Formula; Space group; Method; Result
cubic ZnIr2S4; Fd-3m, cubic; LDA; computed smallest direct gap 0.847 eV
KLiBeTe2; P3m1; HSE06; lowest optical phonon at the zone centre (negative if imaginary) 57.36 cm⁻¹